When SrCaSb (strontium calcium antimonide) in I4/mmm is calculated with vdW-DF-cx (remark: doubtful: it includes the strain energy of another functional's geometry), the formation energy is -1.05 eV per atom.

When MnFeCoPd intermetallic in I4̄m2 is calculated with DFT (PBEsol) (remark: not the ground state), the formation energy is 0.13 eV per atom.

When ReRu₃Co₂ intermetallic in Amm2 is calculated with DFT (PBEsol), the formation energy is -0.01 eV per atom.

When Mg₃CdPbSeTe₄ in Cm is calculated with DFT (r2SCAN), the formation energy is -0.85 eV per atom.

We ran BLYP on SrAu₅Zn intermetallic in I4̄m2 and found that its formation energy is -0.52 eV per atom.

We ran hybrid DFT (HSE06) on Ca₂Pt₆Si (calcium platinum silicide) in C2/m (remark: doubtful: it includes the strain energy of another functional's geometry) and found that its formation energy is -0.93 eV per atom.

When LaW₂Si₂C in P4/mmm is calculated with RPA@r²SCAN, the formation energy is -0.38 eV per atom.

We ran DFT (LDA) on Hf₆NiBi₂ intermetallic in P6̄2m (remark: doubtful: it includes the strain energy of another functional's geometry) and found that its formation energy is -0.29 eV per atom.

We ran PBEsol+SOC on HfRu₄Ge₃ (hafnium ruthenium germanide) in Pmmm (remark: doubtful: it includes the strain energy of another functional's geometry) and found that its formation energy is -0.43 eV per atom.

We ran hybrid DFT (HSE06) on Mn₃FeSn₂F₁₂ (manganese iron tin fluoride) in C2 and found that its formation energy is -2.60 eV per atom.

When C₁₈H₁₂N₂Se₂ in C2 is calculated with rVV10, the formation energy is 0.02 eV per atom.

We ran DFT (r2SCAN) on NiAl₂Cu₃ intermetallic in Pmmm and found that its formation energy is -0.33 eV per atom.

We ran DFT (r2SCAN) on MnPd₂Al₄ intermetallic in R3̄m (ferromagnetic) (remark: doubtful: it includes the strain energy of another functional's geometry) and found that its formation energy is -0.63 eV per atom.

We ran DFT (r2SCAN) on PtBiSe (platinum bismuth selenide) in Pmn2₁ and found that its formation energy is -0.37 eV per atom.

We ran r²SCAN+D3(BJ) on C₅H₇I₂N₅ in Pnma and found that its formation energy is -0.21 eV per atom.

We ran DFT (LDA) on NiAgCu₂ intermetallic in P2/m and found that its formation energy is 0.17 eV per atom.